Computed values

ωB97M-V/SMD//B3LYP-D4 with 12 explicit outer waters run on aqueous species Ce(C3H6NO3)(H2O)6²⁺, capped square antiprismatic, doublet, ligand bound by 1 alcohol OH, 1 amine N and 1 carboxyl O, protonated at coordinated alcohol O; ligand, in any protonation state: L-serinate finished: total intrinsic atomic orbital charge on the outer waters = 0.43 e
ωB97M-V/SMD//B3LYP-D4 with 12 explicit outer waters run on aqueous-phase [Au(C2H4NO2)(OH)(H2O)]+, square planar, singlet, ligand bound by 1 amine N and 1 carboxyl O; ligand, in any protonation state: glycinate finished: total intrinsic atomic orbital charge on the outer waters = 0.27 e
ωB97M-V/SMD//B3LYP-D4 with 12 explicit outer waters run on aqueous [TiF(OH)3(H2O)2]⁻ ion, octahedral, S = 1/2 finished: total intrinsic atomic orbital charge on the outer waters = -0.30 e